DFT results

monoclinic ZrO2, Cl_O-Mg_Zr, charge -1, on the O site with 3 Zr at 2.05 to 2.16 Å, atom: Mg with 5 O at 1.95 to 2.24 Å and 1 Cl at 2.32 Å, part of the defect | PBEsol ΔSCF on r2SCAN geometries (remark: such values missed their lab check, which had only other elements; the frozen core may make Mg's shifts 10 to 20% too large) | Mg 2p binding energy minus that of magnesium substituting for zirconium in charge state -2: -0.09 eV